{"compound": "N on O's site in amorphous InGaZnO4 (cooled at 270 K/ps)", "system": "at an O site originally bonded to Ga at 1.82 Å, In at 2.14 Å, In at 2.32 Å", "method": "hybrid DFT (HSE06)", "remark": "a learned potential made the glass; not checked against measurements, and a related check on crystals missed; a single hole may be bound too weakly; one site in one model", "transition level ε(+/0) measured down from the CBM [eV]": 0.21, "transition level ε(0/−) measured down from the CBM [eV]": 0.97, "transition level ε(+/0) measured from the VBM [eV]": 2.24, "transition level ε(0/−) measured from the VBM [eV]": 1.48}
{"compound": "O interstitial in amorphous Ga-Zn-O (Ga:Zn = 1:1)", "system": "at a site where it rests at charge 0 as a peroxide ion, with O bonded to Zn at 1.99 Å, Ga at 2.01 Å, and O bonded to Ga at 1.89 Å", "method": "DFT (r2SCAN)", "remark": "a learned potential made the glass; not checked against measurements, and a related check on crystals missed; the RPA puts such levels lower in energy; one site in one model; includes a lasting rearrangement of the glass", "transition level ε(0/2−) measured down from the CBM [eV]": 1.16}
{"compound": "Cl_O in amorphous In-Ga-Zn-O (In:Ga:Zn = 1:1:2)", "system": "where the host O had one 1.97 Å bond to Zn and three bonds to In of 2.12, 2.17 and 2.30 Å", "method": "DFT (r2SCAN)", "remark": "a learned potential made the glass; not checked against measurements; one site in one model; includes a lasting rearrangement of the glass", "transition level ε(+/−) measured down from the CBM [eV]": -0.29}
{"compound": "Cl_O in amorphous In-Ga-Zn-O (In:Ga:Zn = 2:1:2)", "system": "where the host O had one 1.82 Å bond to Ga and three bonds to In of 2.17, 2.27 and 2.31 Å", "method": "DD-PBE0", "remark": "a learned potential made the glass; not checked against measurements; one site in one model", "transition level ε(+/−) measured down from the CBM [eV]": -0.70}
{"compound": "V_O containing one H in amorphous In_2Ga_1Zn_1O_x", "system": "N = 5 sites, environment 3 In + 1 Zn, mean", "method": "hybrid DFT (HSE06)", "remark": "a learned potential made the glass; not checked against measurements; the RPA puts such levels lower in energy; some of its traps are shallow in r2SCAN, and may ionise in a larger cell", "transition level ε(+/−) measured down from the CBM [eV]": -0.86, "+1/-1 defect level depth below the conduction band edge (positive = below E_C), after any hop to a lower-energy site in each charge state [eV]": -1.04}
{"compound": "O interstitial in amorphous In-Ga-O (In:Ga = 1:5)", "system": "at a site where it rests at charge 0 as a peroxide ion, with O bonded to Ga at 1.88 Å, Ga at 1.96 Å, and O bonded to Ga at 1.87 Å", "method": "DFT (r2SCAN)", "remark": "a learned potential made the glass; not checked against measurements, and a related check on crystals missed; a single hole may be bound too weakly; one site in one model", "transition level ε(0/−) measured down from the CBM [eV]": 0.83, "transition level ε(−/2−) measured down from the CBM [eV]": 1.26, "transition level ε(0/−) measured from the VBM [eV]": 0.85, "transition level ε(−/2−) measured from the VBM [eV]": 0.42}
{"compound": "Ti on N's site in free-standing monolayer h-BN", "method": "rev-vdW-DF2", "remark": "the same atoms are lower as another defect; the conduction band edge is a weakly bound state; such values missed their lab check", "transition level ε(2+/+) measured down from the CBM [eV]": 5.89, "transition level ε(+/0) measured down from the CBM [eV]": 3.51, "transition level ε(0/−) measured down from the CBM [eV]": 0.98}
{"compound": "interstitial O in amorphous In-Ga-Zn-O with an In:Ga:Zn atomic ratio of 4:1:1", "system": "site forming a peroxide in charge state 0, one O bonded to Zn (2.04 Å) and two In (2.20 and 2.46 Å), the other to two In (2.10 and 2.35 Å)", "method": "DD-PBE0", "remark": "a learned potential made the glass; not checked against measurements, and a related check on crystals missed; one site in one model", "transition level ε(0/2−) measured down from the CBM [eV]": 1.08, "transition level ε(0/2−) measured from the VBM [eV]": 1.79}
{"compound": "Cl on O's site in amorphous In-Ga oxide (In:Ga = 1:2)", "system": "at an O site originally bonded to Ga at 1.82 Å, In at 2.10 Å, In at 2.21 Å", "method": "DD-PBE0", "remark": "a learned potential made the glass; not checked against measurements; one site in one model; includes a lasting rearrangement of the glass", "transition level ε(+/−) measured down from the CBM [eV]": -0.13}
{"compound": "O interstitial in amorphous In-Zn-O (In:Zn = 1:1)", "system": "site mean", "method": "DD-PBE0", "remark": "a learned potential made the glass; not checked against measurements, and a related check on crystals missed", "transition level ε(0/2−) measured down from the CBM [eV]": 0.86, "transition level ε(0/2−) measured from the VBM [eV]": 1.78}
{"compound": "self-trapped holes (a peroxide at charge +2) in amorphous In-Ga-Zn oxide (In:Ga:Zn = 3:1:1)", "system": "on atoms within a few Å of an O site at the top of the valence band, originally bonded to Zn at 1.87 Å, Ga at 1.92 Å, In at 2.03 Å", "method": "hybrid DFT (HSE06)", "remark": "a learned potential made the glass; not checked against measurements, and a related check on crystals missed; one site in one model", "transition level ε(2+/0) measured down from the CBM [eV]": 1.06, "transition level ε(2+/0) measured from the VBM [eV]": 0.93}
{"compound": "F on O's site in amorphous In-Ga-Zn oxide (In:Ga:Zn = 10:1:1)", "system": "at an O site originally bonded to In at 2.09 Å, In at 2.15 Å, In at 2.26 Å, In at 2.42 Å", "method": "DD-PBE0", "remark": "a learned potential made the glass; not checked against measurements; one site in one model", "transition level ε(+/−) measured down from the CBM [eV]": -1.01}
{"compound": "vacant O site in amorphous In–Ga–Zn oxide (In:Ga:Zn = 2:3:1)", "system": "average over 3 sites, each O site surrounded by 2 In + 1 Ga", "method": "hybrid DFT (HSE06)", "remark": "a learned potential made the glass; not checked against measurements; the RPA puts such levels lower in energy; some of its traps are shallow in r2SCAN, and may ionise in a larger cell", "transition level ε(2+/0) measured down from the CBM [eV]": 0.15, "+2/0 defect level depth below the conduction band edge (positive = below E_C), after any hop to a lower-energy site in each charge state [eV]": 0.17, "+2/0 thermodynamic charge-state transition level below the conduction band minimum, one site for both charges [eV]": 0.32}
{"compound": "an interstitial O2 molecule in amorphous In-Ga-Zn oxide (In:Ga:Zn = 1:3:2)", "system": "at a site beside a void where it rests at charge 0 as a triplet O2 molecule, with O bonded to no metal, and O bonded to no metal", "method": "HISS", "remark": "a learned potential made the glass; not checked against measurements, and a related check on crystals missed; one site in one model", "transition level ε(0/2−) measured down from the CBM [eV]": 0.96, "transition level ε(0/−) measured down from the CBM [eV]": 1.07, "transition level ε(−/2−) measured down from the CBM [eV]": 0.86}
{"compound": "O interstitial in amorphous In-Zn-O (In:Zn = 5:1)", "system": "site with a peroxo group for q = 0, binding Zn (1.95 Å) and In (2.36 Å) through one O, Zn (2.12 Å) and In (2.15 Å) through the other", "method": "HSE06 (relaxed in HSE06)", "remark": "a learned potential made the glass; not checked against measurements, and a related check on crystals missed; one site in one model", "transition level ε(0/−) measured down from the CBM [eV]": -0.15, "transition level ε(−/2−) measured down from the CBM [eV]": 0.82, "transition level ε(0/2−) measured from the VBM [eV]": 1.65, "transition level ε(0/−) measured from the VBM [eV]": 2.13, "transition level ε(−/2−) measured from the VBM [eV]": 1.16}
{"compound": "N_O in amorphous In-Ga-Zn-O (In:Ga:Zn = 1:1:4)", "system": "on a host O site, original nearest neighbours Ga (1.85 Å), Ga (1.85 Å) and Zn (1.92 Å)", "method": "HSE06 (relaxed in HSE06)", "remark": "a learned potential made the glass; not checked against measurements, and a related check on crystals missed; one site in one model", "transition level ε(+/0) measured down from the CBM [eV]": 1.04, "transition level ε(0/−) measured down from the CBM [eV]": 0.87, "transition level ε(+/−) measured from the VBM [eV]": 1.47, "transition level ε(+/0) measured from the VBM [eV]": 1.39, "transition level ε(0/−) measured from the VBM [eV]": 1.56}